Calculated properties

[r2SCAN+rVV10] W on Cu(100)-supported pseudomorphic bilayer Pd (one adatom) (remark: a lower site may have been missed; the added element's arrangement is assumed): minimum adatom–Pd distance at the TS of the lowest-barrier hop = 2.34 Å, saddle-point height over the outermost atom of the clean surface, lowest-energy hopping path = 1.77 Å, Bader charge at the saddle point of the lowest-barrier hop = 0.94 e, magnitude of the adatom's Hirshfeld spin moment at the transition state of the lowest-barrier hop = 0.90 μ_B
[PBEsol] single Sn adatom on the Pd(111) surface: minimum adatom–Pd distance at the TS of the lowest-barrier hop = 2.52 Å, saddle-point height over the outermost atom of the clean surface, lowest-energy hopping path = 2.00 Å, Bader charge at the saddle point of the lowest-barrier hop = 0.66 e, magnitude of the adatom's Hirshfeld spin moment at the transition state of the lowest-barrier hop = 0.00 μ_B